| Compound | System | Method | Remark | ¹¹⁵In hyperfine tensor average (Axx + Ayy + Azz)/3 [MHz] | ¹¹⁵In hyperfine interaction along the principal axis of weakest coupling [MHz] | ¹¹⁵In A-tensor principal value (middle by absolute value) [MHz] | Largest-magnitude principal value of the ¹¹⁵In hyperfine tensor [MHz] |
|---|---|---|---|---|---|---|---|
| amorphous InGaZnO₄ cooled from the melt at 3 K/ps | In atom (neighbours O at 2.09, 2.10, 2.11 and 2.18 Å; nearest metal In at 3.24 Å; 2.22 Å from the defect) with the most spin in its sphere at an O vacancy with one H 2.8 Å away (charge 0; as H on metal; the missing O was bonded to 1 Ga and 3 Zn; the metals nearest to the vacant site are Zn at 1.9 Å, In at 2.2 Å, Zn at 2.6 Å, Zn at 2.7 Å and Zn at 3.1 Å) | HSE06 on r2SCAN geometries | not checked against measurements; a learned potential made the glass; it may ionize in a larger cell; this method's Ga and In couplings were 30 to 70% too small in two measured radicals; the isotropic part lacks core polarization; this form is never the stable one in HSE06 | 1789 | 1741 | 1743 | 1883 |